| Formula | Space group | System | Method | Remark | Result |
|---|---|---|---|---|---|
| gallium telluride | - | 2D sheet, +0.75% biaxial strain in its plane | DFT-r2SCAN | - | ionization energy 5.5 eV |
| orthorhombic TiVO4 | Cmmm | +3% biaxial strain in the (001) plane, other dimensions held | DFT (LDA) | doubtful: the average over energy may be far from the value at the Fermi level itself, and can even change the other way | density of states within about 0.2 eV of the Fermi level 0.471 states/eV per atom |
| tetragonal Fe3RuPtNi | P4mm | - | SevenNet-l3i5 (machine-learned potential) | not the ground state | elastic constant C11 198.2 GPa; elastic constant C12 248.4 GPa; elastic constant C13 199.0 GPa; elastic constant C33 384.6 GPa; elastic constant C44 92.52 GPa |
| tetragonal SrPbTi2O6 | I4mm | -0.75% uniaxial strain along [100] | DFT-PBE | - | energy relative to the unstrained cell -0.095 meV/atom; uniaxial stress, positive in tension -0.267 GPa |
| rhombohedral Mg2AsI | R3m | - | DFT-PBEsol | - | lowest optical phonon at the zone centre (negative if imaginary) 39.68 cm⁻¹ |
| Hf2NbMoN4 | P3m1 | - | DFT-PBE | - | lattice constant a 3.006 Å; lattice constant c 11.54 Å; density 11.07 g/cm³; mean distance to the nearest neighbour 2.249 Å; shortest distance from Hf to its first shell of neighbours 2.261 Å; longest distance from Hf to its first shell of neighbours 2.276 Å |
| Hf3Ti5Si8 | Pmm2 | - | DFT-r2SCAN | - | volume 16 Å³ per atom |
| natrite (sodium carbonate) | - | +3% biaxial strain in the (010) plane | DFT-PBE | doubtful | hole mass (harmonic mean over directions) 3.016 m_e |
| hexagonal ordered InSe0.5S0.5 | P-6m2 | -1.6% biaxial strain in the (0001) plane | PBE+D3(BJ) | - | strain normal to the (0001) plane 1.050 % |
| B2 VRu | Pm-3m | - | DFT-r2SCAN | - | bulk modulus 265 GPa |
| hexagonal Hf4AlN3 | P63/mmc | - | DFT-PBE | - | volume 14 Å³ per atom |
| trigonal MgGeNP | P3m1 | +2% uniaxial strain along [11-20] | DFT-PBEsol | without LO-TO splitting | highest zone-center phonon 701 cm⁻¹ |